Calculated properties

| Formula | System | Functional | Remark | Result |
|---|---|---|---|---|
| Co/Si-terminated CoSi(100) with one Si atom 4.4 Å below the surface replaced by Ge | - | rev-vdW-DF2 | this method missed its lab check on pure metals; the clean slab may be magnetic | ΔE$_{sub}$ (Ge from Ge(s), Si to Si(s)) 0.96 eV |
| substitutional W on one Si site 2.7 Å below the Si-terminated IrSi(011) surface | lattice parameters b < a < c | BEEF-vdW on rescaled rev-vdW-DF2 geometries | the same calculation in rev-vdW-DF2 missed its lab check on pure metals; a whole plane shifted sideways, so it may depend on the slab's size | ΔE$_{sub}$ (W from W(s), Si to Si(s)) 2.02 eV |
| substitutional C on one Si site 0.5 Å below the Si-terminated (112) surface of tetragonal WSi$_2$ | C shifts off the site during geometry optimization | rev-vdW-DF2 | this method missed its lab check on pure metals | energy cost of replacing one silicon atom by carbon, relative to gaseous CH$_4$ less 2 H$_2$ and to solid silicon 3.10 eV; energy of the impurity at this site relative to the same kind of site 4.4 Å deep (negative means more stable here) -1.32 eV |
| Al/Sc-terminated Al$_3$Sc(111) with one Sc atom 0.2 Å below the surface replaced by Ga | - | BEEF-vdW on rescaled rev-vdW-DF2 geometries | the same calculation in rev-vdW-DF2 missed its lab check on pure metals | energy change on replacing one scandium atom with gallium drawn from gaseous GaH$_3$ less 3/2 H$_2$, the removed atom going to solid scandium 0.26 eV; energy of the impurity at this site relative to the same kind of site 4.9 Å deep (negative means more stable here) -1.14 eV |
| stepped Ru(10$\bar{1}$5) with one Ru atom at a depth of 0.8 Å replaced by Ge | - | r2SCAN+rVV10 on rescaled rev-vdW-DF2 geometries | the same calculation in rev-vdW-DF2 missed its lab check on pure metals | ΔE$_{sub}$ (Ge from Ge(s), Ru to Ru(s)) -1.40 eV; energy of the impurity at this site relative to the same kind of site 3.9 Å deep (negative means more stable here) -1.54 eV |
| stepped Mo(321) with one Mo atom at a depth of 2.3 Å replaced by Sb | - | RPBE on rescaled rev-vdW-DF2 geometries | the same calculation in rev-vdW-DF2 missed its lab check on pure metals | energy change on replacing one molybdenum atom with antimony drawn from gaseous SbH$_3$ less 3/2 H$_2$, the removed atom going to solid molybdenum 0.12 eV; energy of the impurity at this site relative to the same kind of site 4.0 Å deep (negative means more stable here) 0.21 eV |
| Cu in place of one Mo atom 1.5 Å below the Si-terminated Mo3Si(110) surface | Cu relaxes off the site | BEEF-vdW on rescaled rev-vdW-DF2 geometries | the same calculation in rev-vdW-DF2 missed its lab check on pure metals | ΔE$_{sub}$ (Cu from Cu(s), Mo to Mo(s)) 1.28 eV; energy of the impurity at this site relative to the same kind of site 4.1 Å deep (negative means more stable here) -0.48 eV |
| single Ru-for-Si substitution in the terminating Co/Si plane of CoSi$_2$(110) | - | RPBE on rescaled rev-vdW-DF2 geometries | the same calculation in rev-vdW-DF2 missed its lab check on pure metals; metastable, as a structure with a displaced host atom lies lower | ΔE$_{sub}$ (Ru from Ru(s), Si to Si(s)) 1.17 eV; energy of the impurity at this site relative to the same kind of site 3.8 Å deep (negative means more stable here) 0.41 eV |
| stepped Ir(211) with one Ir atom at a depth of 2.2 Å replaced by Cl | Cl shifts off the site during geometry optimization | r2SCAN+rVV10 on rescaled rev-vdW-DF2 geometries | the same calculation in rev-vdW-DF2 missed its lab check on pure metals; metastable, as the impurity lies over 1 eV lower away from the site | substitution energy of Cl for Ir (Cl referenced to gas-phase HCl minus ½ H$_2$, Ir to solid Ir) 4.52 eV; energy of the impurity at this site relative to the same kind of site 4.6 Å deep (negative means more stable here) -0.64 eV |
| substitutional Ni on one Al site 1.1 Å below the Al-terminated Al$_3$Ta(110) surface | - | r2SCAN+rVV10 on rescaled rev-vdW-DF2 geometries | the same calculation in rev-vdW-DF2 missed its lab check on pure metals | substitutional defect formation energy E$_f$ (μ_Ni from ferromagnetic bulk Ni, μ_Al from bulk Al) 0.69 eV; energy of the impurity at this site relative to the same kind of site 4.0 Å deep (negative means more stable here) -0.15 eV |
| one Sn dopant at a first-layer Pt lattice site of the Pt(111) slab | - | BEEF-vdW on rescaled rev-vdW-DF2 geometries | the same calculation in rev-vdW-DF2 missed its lab check on pure metals | substitution energy E$_{sub}$ (Sn from solid α-Sn, Pt to solid Pt) -2.05 eV; energy of the impurity at this site relative to the same kind of site 4.6 Å deep (negative means more stable here) -0.68 eV |
| stepped Rh(211) with one Rh atom at a depth of 4.5 Å replaced by Si | - | BEEF-vdW on rescaled rev-vdW-DF2 geometries | the same calculation in rev-vdW-DF2 missed its lab check on pure metals | ΔE$_{sub}$ (Si from Si(s), Rh to Rh(s)) -1.15 eV |
| Ni/Si-terminated NiSi(111) with one Si atom 2.5 Å below the surface replaced by Pd | lattice parameters b < a < c | r2SCAN+rVV10 on rescaled rev-vdW-DF2 geometries | the same calculation in rev-vdW-DF2 missed its lab check on pure metals | ΔE$_{sub}$ (Pd from Pd(s), Si to Si(s)) 1.22 eV; energy of the impurity at this site relative to the same kind of site 4.9 Å deep (negative means more stable here) -0.23 eV |
| Cu substituted at the Ta position in non-crystalline Ta$_{40}$W$_{35}$Si$_{25}$ | unweighted average over sites | RPBE on r2SCAN geometries | not checked against measurements; a learned potential made the glass; only 2 sites gave a value | substitutional defect formation energy (bulk Cu and bulk Ta reservoirs) 0.94 eV |
| S in place of one Si atom 2.6 Å below the Si-terminated MnP-type RhSi(011) surface | axes b < a < c | BEEF-vdW on rescaled rev-vdW-DF2 geometries | the same calculation in rev-vdW-DF2 missed its lab check on pure metals | reaction energy for substituting S for Si, consuming H$_2$S(g) and releasing H$_2$(g) and Si(s) 1.73 eV |
| Ti substituting for one Ni atom at a depth of 3.8 Å in Si-terminated NiSi$_2$(111) | - | RPBE on rescaled rev-vdW-DF2 geometries | the same calculation in rev-vdW-DF2 missed its lab check on pure metals; a whole plane shifted sideways, so it may depend on the slab's size | Ti_Ni defect formation energy (μ_Ti from solid Ti, μ_Ni from ferromagnetic bulk Ni) 1.79 eV |
| Si-terminated C54 TiSi$_2$(111) slab with In substituted at one Si site 4.4 Å below the surface | shortest axis a, longest axis c | rev-vdW-DF2 | this method missed its lab check on pure metals; the clean surface is partly reconstructed | energy change on replacing one silicon atom with indium drawn from gaseous InH$_3$ less 3/2 H$_2$, the removed atom going to solid silicon -0.45 eV |
| B in place of one Si atom 0.6 Å below the Si-terminated hexagonal MoSi2(10-11) surface | - | r2SCAN+rVV10 on rescaled rev-vdW-DF2 geometries | the same calculation in rev-vdW-DF2 missed its lab check on pure metals | energy change on replacing one silicon atom with boron drawn from gaseous BH$_3$ less 3/2 H$_2$, the removed atom going to solid silicon 0.28 eV; energy of the impurity at this site relative to the same kind of site 4.5 Å deep (negative means more stable here) -0.22 eV |
| Ge_Ta in ε-TaN(10$\bar{1}$1) (N termination, site depth 3.7 Å) | - | r2SCAN+rVV10 on rescaled rev-vdW-DF2 geometries | the same calculation in rev-vdW-DF2 missed its lab check on pure metals; metastable, as a structure with a displaced host atom lies lower | ΔE$_{sub}$ (Ge from Ge(s), Ta to Ta(s)) 5.98 eV |
| S_Cu in Cu(100) (site depth 3.6 Å) | - | RPBE on rescaled rev-vdW-DF2 geometries | the same calculation in rev-vdW-DF2 missed its lab check on pure metals | reaction energy for substituting S for Cu, consuming H$_2$S(g) and releasing H$_2$(g) and Cu(s) 1.14 eV; energy of the impurity at this site relative to the same kind of site 5.4 Å deep (negative means more stable here) 0.08 eV |
| O_Al in Al$_3$Ti(110) (Al-terminated, top-plane site) | O shifts off the site during geometry optimization | BEEF-vdW on rescaled rev-vdW-DF2 geometries | the same calculation in rev-vdW-DF2 missed its lab check on pure metals | reaction energy for substituting O for Al, consuming H$_2$O(g) and releasing H$_2$(g) and Al(s) -0.41 eV; energy of the impurity at this site relative to the same kind of site 5.4 Å deep (negative means more stable here) -2.15 eV |
| Pt_W in W(110) (site depth 2.2 Å) | - | RPBE on rescaled rev-vdW-DF2 geometries | the same calculation in rev-vdW-DF2 missed its lab check on pure metals | ΔE$_{sub}$ (Pt from Pt(s), W to W(s)) 0.84 eV; energy of the impurity at this site relative to the same kind of site 4.4 Å deep (negative means more stable here) -0.03 eV |
| Al/Ir-terminated IrAl(110) with one Ir atom 0.3 Å below the surface replaced by N | N shifts off the site during geometry optimization | BEEF-vdW on rescaled rev-vdW-DF2 geometries | the same calculation in rev-vdW-DF2 missed its lab check on pure metals | energy change on replacing one iridium atom with nitrogen drawn from gaseous NH$_3$ less 3/2 H$_2$, the removed atom going to solid iridium 3.07 eV; energy of the impurity at this site relative to the same kind of site 4.4 Å deep (negative means more stable here) -0.87 eV |
| one In dopant at a first-layer Ta lattice site of the Ta(110) slab | - | r2SCAN+rVV10 on rescaled rev-vdW-DF2 geometries | the same calculation in rev-vdW-DF2 missed its lab check on pure metals | energy change on replacing one tantalum atom with indium drawn from gaseous InH$_3$ less 3/2 H$_2$, the removed atom going to solid tantalum -3.17 eV; energy of the impurity at this site relative to the same kind of site 4.6 Å deep (negative means more stable here) -1.09 eV |